DFT-PBEsol predicts that MgHg7SSe7 (P3m1) has a lowest optical phonon at the zone centre (negative if imaginary) of 13.11 cm⁻¹.